Simulation summary

rMS-RPBEl run on monoclinic TaV5N10 [Cm] (remark: doubtful) finished: hole effective mass (harmonic mean over directions) = 0.869 m0
LDA run on tetragonal CdZn2SeTe2 [I-4m2] finished: hole effective mass (harmonic mean over directions) = 0.130 m0
HLE17 run on monoclinic Al8P5BiAs2 [Pm] finished: hole effective mass (harmonic mean over directions) = 0.372 m0
rSCAN run on Rb2PdH2 [I4/mmm] finished: hole effective mass (harmonic mean over directions) = 1.909 m0
PBEsol run on rhombohedral La2Cu2SO3 [R-3m] (remark: doubtful) finished: hole effective mass (harmonic mean over directions) = 2.087 m0
r2SCAN run on BeTl2GeTe4 [I-42m] finished: hole effective mass (harmonic mean over directions) = 0.585 m0
LDA run on monoclinic Ga2SSeTe [Cm] finished: hole effective mass (harmonic mean over directions) = 0.656 m0
r2SCAN run on orthorhombic CsAc2F7 [Cmmm] (remark: doubtful) finished: hole effective mass (harmonic mean over directions) = 1.750 m0